DFT-PBE gives BaCaOSe [P4/mmm, No. 123] (at p = 3 GPa) a dilatation ΔV/V of -5.271 %. PBE+D3(BJ) gives GaAlB<sub>2</sub>N<sub>4</sub> [P3m1, No. 156] (at p = 2 GPa) a dilatation ΔV/V of -4.024 %. DFT-PBEsol predicts that Zn2SeTe [P3m1] (at 2 GPa) has a dilatation ΔV/V of -3.252 %. rev-vdW-DF2 predicts that SiC [P3m1, No. 156] (at p = 1 GPa) has a dilatation ΔV/V of -1.107 %. PBE+D3(BJ) gives In<sub>3</sub>GaSe<sub>3</sub>S [P3m1, No. 156] (at p = 8 GPa) a dilatation ΔV/V of -15.16 %. PBE+D3(BJ) gives TiSnS4 [P3m1] (at 2 GPa) a dilatation ΔV/V of -4.699 %. DFT-PBEsol gives InCu3O2 [R-3m] (at 7.5 GPa) a dilatation ΔV/V of -9.588 %. DFT-PBE predicts that FeCoNi [I4mm, No. 107] (at p = 4 GPa) has a dilatation ΔV/V of -1.996 %. PBE+D3(BJ) gives In2SbBi [P4mm] (at 6 GPa) a dilatation ΔV/V of -10.63 %. DFT-PBE predicts that NaLiNbO<sub>2</sub> [P3m1, No. 156] (at p = 10 GPa) has a dilatation ΔV/V of -12.04 %. DFT-PBEsol gives AgCu<sub>2</sub>AuSn<sub>2</sub> [I4mm, No. 107] (at p = 4.5 GPa) a dilatation ΔV/V of -4.092 %. DFT-PBE gives K<sub>2</sub>MgCrF<sub>6</sub> [I4/mmm, No. 139] (at p = 2.5 GPa) a dilatation ΔV/V of -4.218 %.